{"formula": "Nb at the Σ5 (001) twist boundary in face-centred cubic Rh", "case": "substituting on the most compressed Rh site, one solute atom per 0.72 nm²", "xc": "r2SCAN meta-GGA", "remark": "this method missed its lab check", "segregation energy relative to a substitutional site in bulk Rh (negative = favorable segregation) [eV]": 0.08}